Computed values

TlCu₆O₈Br in Fm3̄m, cubic by r2SCAN -> formation energy -0.77 eV atom⁻¹
Ag12ZnSn3 in P4/mmm by r2SCAN -> DOS(E_F) (with SOC) 0.30 per eV per atom
Zr₂Au₃Al₄ in Cmce, orthorhombic by r2SCAN -> unscreened Drude plasma energy 3.28 eV, lowest principal unscreened plasma frequency 2.13 eV, lowest-energy plasmon 15.25 eV, solar energy absorption of an opaque layer 45 %, visible transmittance T_vis at a film thickness of 10 nm 26 %, spectral width of the indefinite-permittivity range 0.00 eV
Ca₁₀(AsO₄)₆Se in P3̄, trigonal by r2SCAN -> m_e* (DOS) 0.46 m0, CB effective density of states at 300 K 7.8e+18 cm⁻³, energy separation between the two lowest conduction bands 1.32 eV, m_h* 19 m0, density of states effective mass of holes 16 m0, effective density of states in the valence band at 300 K 1.6e+21 cm⁻³
La₅PtTe₄ in I4/mmm, tetragonal by r²SCAN+rVV10 -> wavelength of the dip in R(λ) 530 nm, reflectance at the local minimum of the reflection spectrum 18 %
C₁₀H₈O₈Zn in C2/c, monoclinic by r²SCAN+rVV10 -> minimum hydrogen–oxygen bond distance d_min 0.98 Å, minimum hydrogen–carbon bond distance d_min 1.08 Å, minimum carbon–oxygen bond distance d_min 1.27 Å, minimum zinc–oxygen bond distance d_min 1.93 Å
rhombohedral Cr₂Se₃ by r2SCAN -> compression modulus 62 GPa
Cs2CdZnF6 in Fm-3m by r2SCAN -> cesium 5p occupation number per atom 5.9, barycentre of the filled part of the Cs 5p band referenced to the valence band edge E_v -4.85 eV, cadmium 4d occupation number per atom 10, barycentre of the filled part of the Cd 4d band referenced to the valence band edge E_v -5.63 eV, zinc 3d occupation number per atom 10, barycentre of the filled part of the Zn 3d band referenced to the valence band edge E_v -3.04 eV
Ag3NbS4 in P-43m by HSE06 -> computed direct band gap 2.89 eV, computed band-gap energy (incl. SOC) 2.51 eV
ScNiAl₃ in Pnma, orthorhombic by r2SCAN -> imaginary part of the dielectric constant due to interband transitions at 3 eV 16, imaginary part of the dielectric constant due to interband transitions at 5 eV 9.6
BaCoO₂Br in Cmcm, orthorhombic by r²SCAN+U shifted to the HSE06 gap -> E_onset (direct absorption, α = 1/μm) 3.68 eV, computed E_onset − E_g 0.00 eV, E_onset (direct absorption, α = 10/μm) 4.83 eV, linear absorption coefficient (direct transitions, 589 nm) 0.00 per μm, ideal solar cell efficiency η (thickness L = 0.5 μm, direct absorption) 0.6 %
LiPtBi₂ in P3̄m1, trigonal by r2SCAN -> g(E_F) 0.29 per eV per atom
RbAgZrCl₆ in P3̄1c, trigonal by r²SCAN+rVV10 -> formation energy relative to the convex hull 46 meV per atom, E_coh per atom 3.86 eV atom⁻¹, theoretical density 2.98 g cm⁻³
LaPt₄Sn₁₂ in Im3̄, cubic, 119Sn Mössbauer parameters by r2SCAN -> Sn isomer shift δ (vs. CaSnO₃ or SnO₂) 2.12 mm/s, tin quadrupole splitting Δ -0.88 mm/s, V_zz(Sn) 9.68 ×10²¹ V/m², asymmetry parameter of the electric field gradient at Sn 0.78
MnFeSb₆ in C2/m, monoclinic by r²SCAN+rVV10 -> μ_0M_s 0.18 T
KCa₂AtO₆ in R3, rhombohedral by HSE06 -> computed direct band gap 3.03 eV, computed band-gap energy (incl. SOC) 2.95 eV, computed direct band gap with SOC 3.08 eV